Simulation summary

NbTi5 (Pmmm) / PET-MAD-S 1.6 (machine-learned potential) (remark: doubtful: it relaxed to a cell whose proportions differ from the given one's by over 8%; without LO-TO splitting) / top zone-centre optical mode 204 cm-1
elemental silver / r²SCAN / K_0 104 GPa; vs experiment: bulk modulus 105 GPa